According to mBEEF, rhombohedral Pb7Si (R3m) (remark: doubtful: it includes the strain energy of another functional's geometry) has a ΔEf of 0.20 eV/atom.

At the WC level, orthorhombic CuIn3Y (Fmm2) shows a calculated band gap of 0.00 eV.

At the PET-OMAD-S (machine-learned potential) level, monoclinic AlGaO3 (Cm) shows an atomic volume of 13.3 Å3/atom.

At the sX-LDA level, Li2CaTiO4 (I-42m) shows an average electron effective mass of 1.88 m_e.

At the PET-OMAD-S (machine-learned potential) level, trigonal CuNiSb2 (P-3m1) (remark: without LO-TO splitting) shows a highest optical phonon frequency at Γ of 232 cm^-1.

At the optB88-vdW level, cubic Ge5Pt4Si3 (P-43m) shows a bulk modulus K of 112 GPa.

At the r²SCAN level, orthorhombic BaBeCaSb2 (Cmc2_1) (at 0.5 GPa) shows a d_max from Be to its first coordination shell of 2.688 Å and a volume change of -1.213 %.

At the PBE0 level, rhombohedral CoH6La (R-3m) (-0.5% (0001) biaxial strain) shows a calculated minimum direct band gap of 4.141 eV.

At the GGA-PBEsol level, rhombohedral OSSr2 (R-3m) shows a ΔEf of -2.41 eV/atom.

According to r2SCAN+D4, dolomite-type C2MgO6Sr has a frequency of the lowest Γ-point optical mode (negative values denote imaginary frequencies) of 86.78 cm^-1, a mean electronic dielectric constant ε∞ of 2.622, a direction-averaged n(0) of 1.619 and an extraordinary minus ordinary refractive index of -0.167.

According to HSE, orthorhombic O5Sb2Si (Cmc2_1) (remark: doubtful: it relaxed to a cell whose proportions differ from the given one's by over 8%) has an atomic volume of 13.9 Å3/atom.

According to r2SCAN+rVV10, monoclinic Br2I2OTe (C2/m) (cell parameters taken from WOBr2I2) has a frequency of the lowest Γ-point optical mode (negative values denote imaginary frequencies) of 26.19 cm^-1.

According to HSE12s, Mg2Ga (P4/nmm) has a calculated band gap of 0.00 eV.

At the LDA+SOC level, monoclinic BiClI2Zn3 (Pm) (remark: without LO-TO splitting) shows a highest optical phonon frequency at Γ of 222 cm^-1.

At the HSE level, orthorhombic MoN3Y (Ama2) (-0.75% (010) biaxial strain) shows a calculated minimum direct band gap of 2.390 eV.

At the GGA-PBEsol level, rhombohedral InO3Sc (R3c) shows an average electron effective mass of 0.39 m_e.